{"formula": "ordered Sn₀.₆Si₀.₄", "sg": "Cm", "case": "neutral tin vacancy (site 5 of 6), Si-rich environment, 30 atoms per supercell", "xc": "DFT-LDA", "formation energy [eV]": 1.43}
{"formula": "Sr₃PbZr₄Se₁₂", "sg": "Pm", "xc": "r²SCAN", "mean distance from Sr to its 8 nearest neighbours [Å]": 3.255, "mean distance from Pb to its 8 nearest neighbours [Å]": 3.272}
{"formula": "Mg₇Au", "sg": "Fm-3m", "case": "lead dopant on a magnesium site (next to 12 Mg), 1 out of 56", "xc": "DFT-LDA", "remark": "doubtful", "density of states within about 0.4 eV of the Fermi level [states/eV per atom]": 0.469}
{"formula": "NbV5C4", "sg": "P4/m", "xc": "r²SCAN", "volume [Å³/atom]": 9.8}